Task: estimate the HSE12s result for Pd3Ni3GeSi5 (space group P4mm, #99) (-1.2% [110] uniaxial strain).
Answer: near-Fermi-level density of states (DOS, window half-width ≈ 0.4 eV) 0.226 states/eV per atom, ΔE vs. the undeformed cell 1.497 meV per atom and longitudinal stress in uniaxial tension (+) or compression (−) -3.130 GPa

Q: What does r2SCAN meta-GGA give for HfPdCu (space group I4mm) (-0.5% biaxial strain in the (110) plane)?
A: The strain along the (110) plane normal is 0.297 %.